The (31-1) surface of Mo2Zr2C3 (C2/m, #12) was studied in r²SCAN, where its WF equals 3.74 eV.